Simulation summary

Calculations on Ni2CoSi (F-43m) with HSEsol yield a volume of 10.0 Å³/atom. With r2SCAN+rVV10, we obtain for cubic Ba2RuFeO6 (#225) (+1.5% uniaxial strain along [111]) a largest spin moment on one atom of 4.042 μB. With MS-PBEl, we obtain for Hf2B3 (Cmcm) a formation energy of -0.90 eV/atom. Calculations on cubic CrRh3 (#221) (-2% biaxial strain in the (001) plane) with PBEsol yield a volume of 12.8 Å³/atom. With HSE06, we obtain for chalcopyrite magnesium silicon arsenide (#122) a volume of 23.3 Å³/atom. With PBEsol, we obtain for Mn3Co5 (Pmm2) (+3% biaxial strain in the (001) plane) (remark: doubtful) an energy relative to the unstrained cell of 30.10 meV/atom. With rVV10, we obtain for orthorhombic Nb2Se5 (#59) (remark: doubtful: the gap is so narrow that the bands may be inverted) a hole mass (harmonic mean over directions) of 0.728 m_e. With PBEsol, we obtain for orthorhombic ordered Cu2ZnSi0.5Ge0.5Se2Te2 (#38) a volume of 23.7 Å³/atom.